Calculated properties

According to r2SCAN on r2SCAN+rVV10 geometries, a surface W atom (bonded to 10 W, and to In of the adsorbate; level with the adsorbate-free surface's top heavy atom; one of 3 alike) beside the adsorbed product of the step InMe3 → InMe2* + Me* on W(110) (clean surface) (θ = 0.88 nm⁻²) (remark: the product may have lower forms) has a Bader atomic charge q(W) in the electronic ground state of -0.04 e and an atoms-in-molecules (AIM) charge on W with the core vacancy present and its charge counted of -0.64 e.